Simulation summary

Task: estimate the HSE06 result for the Ir_Ti defect in rutile titania (total magnetic moment 3 μB for q = +2 and 2 μB for q = +1) (remark: depends on the cell's size).
Answer: mass-weighted displacement ΔQ between charge states +2 and +1 1.71 amu^½ Å and maximum atomic displacement between charge states +2 and +1 0.09 angstrom

Q: What does DD-r2SCAN give for the Co_Sn defect in rutile stannic oxide (net magnetization 3 μB (q = 0), 4 μB (q = -1), metastable geometry for q = 0)?
A: The mass-weighted displacement ΔQ between charge states 0 and -1 is 1.50 amu^½ Å and the maximum atomic displacement between charge states 0 and -1 is 0.11 angstrom.

Q: What does HSE06 give for the Zr_Ga defect in cubic gallium(III) phosphide (total magnetic moment 1 μB for q = 0 and 2 μB for q = -1)?
A: The mass-weighted displacement ΔQ between charge states 0 and -1 is 1.02 amu^½ Å and the maximum atomic displacement between charge states 0 and -1 is 0.03 angstrom.

Task: estimate the r2SCAN result for the Te_Si-Sb_Si complex in diamond cubic elemental silicon (total magnetic moment 0 μB for q = +3 and 1 μB for q = +2) (remark: the pair isn't bound at some charges; one charge would lose its carrier to a band).
Answer: mass-weighted displacement ΔQ between charge states +3 and +2 2.91 amu^½ Å and maximum atomic displacement between charge states +3 and +2 0.25 angstrom

Task: estimate the HSE06 result for the Mo_i defect in α-aluminium oxide (total magnetic moment 2 μB for q = +4 and 3 μB for q = +3) (remark: the same atoms are lower as another defect; an unsure charge correction).
Answer: mass-weighted displacement ΔQ between charge states +4 and +3 0.98 amu^½ Å and maximum atomic displacement between charge states +4 and +3 0.09 angstrom

Task: estimate the DD-r2SCAN result for the Tc_In defect in bixbyite indium sesquioxide (In site surrounded by 6 O atoms averaging 2.19 Å away, m_tot(q = +3) = 1 μB, m_tot(q = +2) = 2 μB).
Answer: mass-weighted displacement ΔQ between charge states +3 and +2 2.33 amu^½ Å and maximum atomic displacement between charge states +3 and +2 0.18 angstrom

Q: What does HSE06 give for O interstitial near the amorphous HfO2/amorphous In3GaZn2O8 interface (5.1 Å from interface 1 in a-HfO2, coordinated by 3 Hf and 1 O in the +2 charge state and by 3 Hf in the -2 charge state) (remark: one site in one model; includes a wider rearrangement of the stack; the defect moves or rebonds away from this site; this method missed its lab check; includes rebonding)?
A: The mass-weighted displacement ΔQ between charge states 0 and -2 is 12.4 amu^½ Å.

Task: estimate the r2SCAN result for K on Ga's site in β-Ga2O3 in C2/m (on the Ga site with 6 O neighbours at a mean 2.00 Å, net spin 1 μB at charge +1 and 0 μB at charge 0) (remark: the same atoms are lower as another defect).
Answer: mass-weighted displacement ΔQ between charge states +1 and 0 2.33 amu^½ Å and maximum atomic displacement between charge states +1 and 0 0.18 angstrom

Task: estimate the r2SCAN result for C on Si's site next to Ti on Si's site in β-Si3N4 in P63/m (net spin 1 μB at charge -1 and 0 μB at charge -2, in a metastable form at charge -1) (remark: the spin is unsure).
Answer: mass-weighted displacement ΔQ between charge states -1 and -2 2.01 amu^½ Å and maximum atomic displacement between charge states -1 and -2 0.34 angstrom

Q: What does r2SCAN give for the Ag_Zr defect in monoclinic zirconium oxide in P2_1/c, no. 14 (net magnetization 1 μB (q = +2), 0 μB (q = +1), metastable geometry for q = +1) (remark: the same atoms are lower as another defect; one charge would lose its carrier to a band)?
A: The mass-weighted displacement ΔQ between charge states +2 and +1 is 1.92 amu^½ Å and the maximum atomic displacement between charge states +2 and +1 is 0.15 angstrom.

Q: What does DD-r2SCAN give for the Li_Ga-Al_Ga complex in wurtzite gallium(III) nitride (total magnetic moment 1 μB for q = -1 and 0 μB for q = -2)?
A: The mass-weighted displacement ΔQ between charge states -1 and -2 is 1.83 amu^½ Å and the maximum atomic displacement between charge states -1 and -2 is 0.25 angstrom.

Q: What does HSE06 give for an interstitial H atom near the interface of a HfO2 layer on Ge(001) (1.4 Å into the amorphous HfO2 from interface 2, the lower (001) face of Ge against HfO2, bonded to 1 O at charge +1, bonded to 2 Hf at charge -1) (remark: one site in one model; one charge is only metastable; includes a wider rearrangement of the stack; its depth differs with its charge; this method missed its lab check; includes rebonding)?
A: The mass-weighted displacement ΔQ between charge states +1 and -1 is 15.4 amu^½ Å.

Task: estimate the HSE06 result for interstitial O near the interface of HfO2/SiO2 on Si(110) (1.6 Å into the amorphous HfO2 from interface 3, the second interface of SiO2 with HfO2, bonded to 2 Hf + 1 O at charge 0, bonded to 3 Hf at charge -2) (remark: one site in one model; one charge is only metastable; the defect moves or rebonds away from this site; this method missed its lab check; includes rebonding).
Answer: mass-weighted displacement ΔQ between charge states 0 and -2 14.2 amu^½ Å

Q: What does HSE06 give for O interstitial near the amorphous HfO2/amorphous In2O3 interface (3.4 Å from interface 2 in a-HfO2, coordinated by 3 Hf and 1 O in the 0 charge state and by 3 Hf in the -2 charge state) (remark: one site in one model; one charge is only metastable; this method missed its lab check; includes rebonding)?
A: The mass-weighted displacement ΔQ between charge states 0 and -1 is 6.1 amu^½ Å.

Task: estimate the DD-r2SCAN result for Fe on Al's site in wurtzite AlN in P63mc (net spin 4 μB at charge +1 and 5 μB at charge 0).
Answer: mass-weighted displacement ΔQ between charge states +1 and 0 0.90 amu^½ Å and maximum atomic displacement between charge states +1 and 0 0.07 angstrom

Q: What does HSE06 give for a vacancy of Zn next to interstitial H in wurtzite ZnO in P63mc (net spin 1 μB at charge 0 and 0 μB at charge -1)?
A: The mass-weighted displacement ΔQ between charge states 0 and -1 is 2.66 amu^½ Å and the maximum atomic displacement between charge states 0 and -1 is 0.17 angstrom.

Q: What does HSE06 give for the Sc_Si-As_Si complex in 4H-carborundum (first defect on the hexagonal (h) and second on the cubic (k) Si site, net magnetic moment 1 μB when the charge is +1 and 0 μB when it is 0)?
A: The mass-weighted displacement ΔQ between charge states +1 and 0 is 1.08 amu^½ Å and the maximum atomic displacement between charge states +1 and 0 is 0.13 angstrom.

Task: estimate the DD-r2SCAN result for the P_Ge-P_Ge complex in alpha-germanium (total magnetic moment 1 μB for q = +1 and 0 μB for q = 0) (remark: the pair isn't bound at some charges).
Answer: mass-weighted displacement ΔQ between charge states +1 and 0 2.48 amu^½ Å and maximum atomic displacement between charge states +1 and 0 0.12 angstrom

Task: estimate the HSE06 result for the Va_C-B_C complex in carbon in Fd-3m, no. 227 (total magnetic moment 2 μB for q = -1 and 1 μB for q = -2) (remark: the pair isn't bound at some charges).
Answer: mass-weighted displacement ΔQ between charge states -1 and -2 0.61 amu^½ Å and maximum atomic displacement between charge states -1 and -2 0.12 angstrom

Q: What does HISS give for Cr on Ti's site in tetragonal SrTiO3 in I4/mcm (net spin 2 μB at charge 0 and 3 μB at charge -1) (remark: depends on the cell's size; may include a distortion of the host itself)?
A: The mass-weighted displacement ΔQ between charge states 0 and -1 is 2.32 amu^½ Å and the maximum atomic displacement between charge states 0 and -1 is 0.16 angstrom.

Task: estimate the r2SCAN result for the Cu_Hf defect in hafnium orthosilicate in I4_1/amd, no. 141 (total magnetic moment 1 μB for q = -2 and 0 μB for q = -3).
Answer: mass-weighted displacement ΔQ between charge states -2 and -3 2.16 amu^½ Å and maximum atomic displacement between charge states -2 and -3 0.12 angstrom

Q: What does HSE06+D3(BJ) give for H_i near the a-SiO2/1L-MoS2 interface (z = 7.7 Å into a-SiO2 (z = 0 at interface 2), nearest bonded atoms 1 O at q = +1 and 1 Si at q = -1) (remark: one site in one model; this method missed its lab check; includes rebonding)?
A: The mass-weighted displacement ΔQ between charge states +1 and -1 is 12.6 amu^½ Å.

Q: What does DD-r2SCAN give for the W_Ge defect in rutile germanium oxide (total magnetic moment 0 μB for q = +2 and 1 μB for q = +1)?
A: The mass-weighted displacement ΔQ between charge states +2 and +1 is 1.24 amu^½ Å and the maximum atomic displacement between charge states +2 and +1 is 0.08 angstrom.

Q: What does r2SCAN give for the C_O-As_Si complex in alpha-quartz silicon dioxide (total magnetic moment 1 μB for q = 0 and 0 μB for q = -1) (remark: it has rearranged away from the named sites)?
A: The mass-weighted displacement ΔQ between charge states 0 and -1 is 2.41 amu^½ Å and the maximum atomic displacement between charge states 0 and -1 is 0.17 angstrom.